Simulation summary

InGaZnO$_{4}$ (amorphous), Zn atom (bonded to 5 O; 3.49 Å from the defect) at an O vacancy (charge 0; the missing O was bonded to 1 In, 2 Ga and 1 Zn; nearest metals In at 1.6 Å, Zn at 2.0 Å, Ga at 2.3 Å, Ga at 2.5 Å and Ga at 2.8 Å) by HSE06 on r2SCAN geometries (remark: such values missed their lab check; a learned potential made the glass) → zinc-67 quadrupolar coupling C_Q -17.9 MHz